Computed values

r²SCAN run on EuCO3 in Pnma finished: shear modulus = 31.9 GPa, elastic modulus (E) = 82.6 GPa, Poisson's ratio ν = 0.29, crystallographic density Dx = 5.49 g/cm³, bulk modulus of elasticity = 63.0 GPa, universal anisotropy = 0.47
r²SCAN run on Ba3Bi2O6 in No. 2 finished: shear modulus = 20.0 GPa, elastic modulus (E) = 51.1 GPa, Poisson's ratio ν = 0.28, crystallographic density Dx = 6.66 g/cm³, bulk modulus of elasticity = 37.4 GPa, universal anisotropy = 1.0
r2SCAN+rVV10 run on BrIP2Sr4 in No. 166 finished: shear modulus = 21.7 GPa, elastic modulus (E) = 53.6 GPa, Poisson's ratio ν = 0.24, crystallographic density Dx = 3.93 g/cm³, bulk modulus of elasticity = 33.6 GPa, universal anisotropy = 0.29
r²SCAN run on Sr2CuIrO6 in I4/m finished: shear modulus = 55.4 GPa, elastic modulus (E) = 147 GPa, Poisson's ratio ν = 0.32, crystallographic density Dx = 7.14 g/cm³, bulk modulus of elasticity = 137 GPa, universal anisotropy = 0.46
r²SCAN run on As2LaZn2 in No. 164 finished: shear modulus = 32.3 GPa, elastic modulus (E) = 84.6 GPa, Poisson's ratio ν = 0.31, crystallographic density Dx = 6.33 g/cm³, bulk modulus of elasticity = 73.5 GPa, universal anisotropy = 0.88
r2SCAN+rVV10 run on Se2TbTl in No. 166 finished: shear modulus = 27.0 GPa, elastic modulus (E) = 67.8 GPa, Poisson's ratio ν = 0.26, crystallographic density Dx = 7.56 g/cm³, bulk modulus of elasticity = 46.2 GPa, universal anisotropy = 0.82 [experimental value: Se2TbTl (monoclinic): density = 7.22 g/cm³ (X-ray)]
r²SCAN run on IrLaP2Ru in No. 119 finished: shear modulus = 47.0 GPa, elastic modulus (E) = 126 GPa, Poisson's ratio ν = 0.34, crystallographic density Dx = 9.10 g/cm³, bulk modulus of elasticity = 126 GPa, universal anisotropy = 6.6
r²SCAN run on Y2MgN in P63/mmc finished: shear modulus = 34.5 GPa, elastic modulus (E) = 88.1 GPa, Poisson's ratio ν = 0.27, crystallographic density Dx = 4.06 g/cm³, bulk modulus of elasticity = 64.5 GPa, universal anisotropy = 1.9
r²SCAN run on LiP5 in No. 33 finished: shear modulus = 26.5 GPa, elastic modulus (E) = 65.1 GPa, Poisson's ratio ν = 0.23, crystallographic density Dx = 2.32 g/cm³, bulk modulus of elasticity = 37.3 GPa, universal anisotropy = 1.6
r²SCAN run on Bi2Hf3IrZr3 in No. 189 finished: shear modulus = 63.6 GPa, elastic modulus (E) = 162 GPa, Poisson's ratio ν = 0.28, crystallographic density Dx = 11.8 g/cm³, bulk modulus of elasticity = 121 GPa, universal anisotropy = 0.22
r²SCAN run on Ca5GePt2 in No. 140 finished: shear modulus = 21.4 GPa, elastic modulus (E) = 55.4 GPa, Poisson's ratio ν = 0.30, crystallographic density Dx = 5.27 g/cm³, bulk modulus of elasticity = 45.1 GPa, universal anisotropy = 0.26
r²SCAN run on NiRhTa2 in No. 99 finished: shear modulus = 85.4 GPa, elastic modulus (E) = 228 GPa, Poisson's ratio ν = 0.34, crystallographic density Dx = 14.4 g/cm³, bulk modulus of elasticity = 234 GPa, universal anisotropy = 0.95